With BEEF-vdW on rev-vdW-DF2 geometries, we obtain for an ordered monolayer of the thiol C12H26S (R-SH → RS* + H*, R = dodecyl, H* on a surface anion) on unpassivated (0001) face of hexagonal La2O3 (molecules packed at 3.74 per nm², 2 to a cell) (remark: this kind of calculation missed its lab check; such changes were mostly too negative; includes a rearrangement of the surface) a Φ_coated − Φ_uncoated (step in E_vac at zero band bending) of -0.35 eV.
Calculations on an ordered monolayer of the amine C18H39N (R-NH2 → RNH2*, R = octadecyl) on bare β-Mo2N(001) (3.69 molecules per nm², 2 per cell) with optB88-vdW on rev-vdW-DF2 geometries (remark: this kind of calculation missed its lab check; r2SCAN+rVV10's magnetism here may be an artefact; such changes were mostly too negative; noisy by about 0.05 eV) yield a work-function modification Δϕ due to the coating of -2.08 eV.
With r2SCAN+rVV10 on rev-vdW-DF2 geometries, we obtain for an ordered monolayer of the phosphonic acid C6H6F9O3P (R-PO(OH)2 → RPO3H* + ½ H2, R = 1H,1H,2H,2H-perfluorohexyl) on bare Co(0001) (3.81 molecules per nm², 2 per cell) (remark: this kind of calculation missed its lab check; such changes were mostly too negative) a work-function modification Δϕ due to the coating of -0.37 eV.
Calculations on an ordered monolayer of the thiol C7H8S (R-SH → RS* + ½ H2, R = benzyl) on clean TiN(100) (molecules packed at 4.48 per nm², 2 to a cell) with rev-vdW-DF2 (remark: this kind of calculation missed its lab check; such changes were mostly too negative) yield a work-function modification Δϕ due to the coating of 1.17 eV.
Calculations on an ordered monolayer of the amine C8H19N (R-NH2 → RNH2*, R = octyl) on clean Ta-terminated θ-TaN(0001) (molecules packed at 3.84 per nm², 2 to a cell) with BEEF-vdW on rev-vdW-DF2 geometries (remark: this kind of calculation missed its lab check; such changes were mostly too negative) yield a work-function modification Δϕ due to the coating of -2.53 eV.
With optB88-vdW on rev-vdW-DF2 geometries, we obtain for an ordered monolayer of the amine C18H39N (R-NH2 → RNH2*, R = octadecyl) on clean rutile TiO2(110) (molecules packed at 5.23 per nm², 2 to a cell) (remark: this kind of calculation missed its lab check; sensitive to the slab's thickness; such changes were mostly too negative; not every molecule is bonded to the surface) a Φ_coated − Φ_uncoated (step in E_vac at zero band bending) of -1.66 eV.
With optB88-vdW on rev-vdW-DF2 geometries, we obtain for an ordered monolayer of the thiol C7H8S (R-SH → RS* + ½ H2, R = benzyl) on clean RuAl(110) (molecules packed at 3.99 per nm², 2 to a cell) (remark: this kind of calculation missed its lab check; r2SCAN+rVV10's magnetism here may be an artefact; such changes were mostly too negative; noisy by about 0.05 eV) a work-function modification Δϕ due to the coating of -1.06 eV.
Calculations on an ordered monolayer of the aminosilane C10H17NSi (O-H* + R-SiMe2(NMe2) → O-SiMe2R* + HNMe2, R = phenyl) on hydroxylated rutile SnO2(110), with 4.7 terminal OH and 4.7 bridging OH per nm² (molecules packed at 2.33 per nm², 1 to a cell) with BEEF-vdW on rev-vdW-DF2 geometries (remark: this kind of calculation missed its lab check; sensitive to the slab's thickness; such changes were mostly too negative) yield a Φ_coated − Φ_uncoated (step in E_vac at zero band bending) of -0.30 eV.
With rev-vdW-DF2, we obtain for an ordered monolayer of the phosphonic acid C12H11O3P (R-PO(OH)2 → RPO3H* + ½ H2, R = biphenyl-4-yl) on bare Au(111) (4.58 molecules per nm², 2 per cell) (remark: this kind of calculation missed its lab check; such changes were mostly too negative; without the herringbone reconstruction) a work-function modification Δϕ due to the coating of -1.44 eV.
Calculations on an ordered monolayer of the phosphonic acid C10H6F17O3P (R-PO(OH)2 → RPO3* + H2, R = 1H,1H,2H,2H-perfluorodecyl) on clean Pt(111) (molecules packed at 2.5 per nm², 1 to a cell) with rev-vdW-DF2 (remark: this kind of calculation missed its lab check; such changes were mostly too negative) yield a work-function modification Δϕ due to the coating of 0.39 eV.
With optB88-vdW on rev-vdW-DF2 geometries, we obtain for an ordered monolayer of the alkyne C6H10 (R-C≡CH → RCC* + ½ H2, R = butyl) on bare NiAl(110) (4.33 molecules per nm², 1 per cell) (remark: this kind of calculation missed its lab check; such changes were mostly too negative; noisy by about 0.05 eV) a work-function modification Δϕ due to the coating of -1.33 eV.
Calculations on an ordered monolayer of the thiol C6H5F9S (R-SH → RS* + ½ H2, R = 1H,1H,2H,2H-perfluorohexyl) on bare Ta(110) (3.72 molecules per nm², 2 per cell) with rev-vdW-DF2 (remark: this kind of calculation missed its lab check; such changes were mostly too negative) yield a work-function modification Δϕ due to the coating of -0.47 eV.